4H-SiC [P63mc], Gd on Si's site, 4H polytype, quasi-cubic (k) Si site, charge -1, no free-carrier scattering, 1e20 defects/cm³ | HSE06 (partly with r2SCAN force constants) + T-matrix and Boltzmann transport (remark: the same calculation in r2SCAN missed its lab check on dopants that give free carriers; from a small supercell, whose images affect the defect strongly) | mean rate of pure mass-difference scattering of phonons by defects at 2 THz 2.2 ns⁻¹ | mean rate of pure mass-difference scattering of phonons by defects at 3 THz 21 ns⁻¹ | mean rate of pure mass-difference scattering of phonons by defects at 4 THz 250 ns⁻¹ | mean rate of pure mass-difference scattering of phonons by defects at 6 THz 180 ns⁻¹ | mean rate of pure mass-difference scattering of phonons by defects at 8 THz 66 ns⁻¹ | mean rate of pure mass-difference scattering of phonons by defects at 12 THz 67 ns⁻¹